First-principles data

Within DFT (PBEsol), TaSi4C5 (space group Imm2) is found to have a heat of formation of -0.04 eV atom⁻¹.

Al3NPAs (space group P3m1) was studied in PET-MAD-S 1.6 (machine-learned potential), where its heat of formation equals -0.62 eV atom⁻¹.

Na2NiAlF7 weberite was studied in DFT (LDA) (remark: doubtful: it includes the strain energy of another functional's geometry), where its heat of formation equals -2.95 eV atom⁻¹.

YScGaN3 (space group I4mm) was studied in DFT (PBE), where its heat of formation equals -1.10 eV atom⁻¹.

AgPb2Sn2 (space group Ccc2) was studied in LAK (remark: doubtful: it includes the strain energy of another functional's geometry), where its heat of formation equals 0.24 eV atom⁻¹.

Within DFT (PBE), Tm3NiSi3 (space group C2/m) is found to have a heat of formation of -0.83 eV atom⁻¹.

In4Te2SeS (space group P3m1) was studied in DFT (LDA), where its heat of formation equals -0.41 eV atom⁻¹.

Within DFT (PBEsol), CdHgZn2S4 (space group P3m1) (remark: doubtful: it includes the strain energy of another functional's geometry) is found to have a heat of formation of -0.57 eV atom⁻¹.

Within DFT (LDA), GeSe2 (space group Fdd2) (remark: doubtful: it includes the strain energy of another functional's geometry) is found to have a heat of formation of -0.18 eV atom⁻¹. Experimentally, GeSe2 (phase not stated) has a formation enthalpy of -93.2 kJ/mol, or -0.322 eV/atom (single crystal, 298.15 K, mean of two discrepant calorimetric methods, uncertainty 12 kJ/mol, fluorine combustion).

Within DFT (PBE), SnGe2SiO8 (space group Pmmm) is found to have a heat of formation of -1.77 eV atom⁻¹.

MgCdGa4O8 (space group F-43m) was studied in DFT (PBEsol), where its heat of formation equals -1.98 eV atom⁻¹.

La2PtCdGe2 (space group P-6m2) was studied in DFT (PBEsol), where its heat of formation equals -0.84 eV atom⁻¹.